- C3PN3 (space group R3m): r2SCAN+D4 ρ 1.72 g/cc, energy relative to the most stable decomposition products 833 meV/atom
- tetragonal PtO (space group P42/mmc): rev-vdW-DF2 ρ 13.46 g/cc, density of states at the Fermi level 0.25 per eV per atom; vs observed: density 14.1 g/cm³
- monoclinic YO(OH) (space group Pm): r2SCAN+rVV10 ρ 4.68 g/cc, energy relative to the most stable decomposition products 17 meV/atom, E_coh 5.99 eV/atom
- A15 Nb3Ge: PBE ρ 8.48 g/cc, energy relative to the most stable decomposition products 38 meV/atom, E_coh 6.46 eV/atom, density of states at the Fermi level 1.75 per eV per atom; vs observed: density 8.47 g/cm³ (β-W type, X-ray density)